We ran DFT (r2SCAN) on Ca<sub>2</sub>GeSi in #38 and found that its ΔE<sub>f</sub> is -0.68 eV atom⁻¹.

We ran DFT (r2SCAN) on MgBeGeO4 in I-4 and found that its ΔE<sub>f</sub> is -2.47 eV atom⁻¹.

When Mn<sub>3</sub>Ag<sub>4</sub>Te<sub>8</sub> in #166 is calculated with r2SCAN+rVV10, the ΔE<sub>f</sub> is -0.23 eV atom⁻¹.

When Zn<sub>6</sub>TiMg<sub>5</sub> in #65 is calculated with DFT (r2SCAN), the ΔE<sub>f</sub> is -0.09 eV atom⁻¹.

We ran r2SCAN+rVV10 on CdHgRb<sub>2</sub>Sb<sub>2</sub> in #187 and found that its ΔE<sub>f</sub> is -0.47 eV atom⁻¹.

When AlTlP<sub>2</sub>S<sub>7</sub> in #5 is calculated with DFT (r2SCAN), the ΔE<sub>f</sub> is -0.57 eV atom⁻¹.

We ran r2SCAN+rVV10 on Pb<sub>2</sub>LiKBr<sub>6</sub> in #146 and found that its ΔE<sub>f</sub> is -1.33 eV atom⁻¹.

When La<sub>2</sub>AsN in #129 is calculated with DFT (r2SCAN), the ΔE<sub>f</sub> is -1.61 eV atom⁻¹.